Task: estimate the r2SCAN with HSE06's shift result for non-crystalline Ge₄₃Te₃₆S₂₁ (remark: a learned potential made the glass).
Answer: refractive index at 1550 nm 3.739